Computed values

tetragonal YRuSiH (space group P4/nmm), wavelength: 633, thickness: 10 / DFT-r2SCAN / smallest eigenvalue of the plasma frequency tensor: 2.79 eV / reflectance (633 nm): 45 % / plasmonic quality factor −ε_1/ε_2 at 633 nm: 0.00 / CIE 1976 lightness (L*): 74 / redness (a*): -5 / yellowness (b*): 12
NiAs-type IrSn (space group P6₃/mmc) / DFT-r2SCAN / r2SCAN square-wire resistivity ρ (w = 8 nm, T = 300 K): 19.7 uOhm cm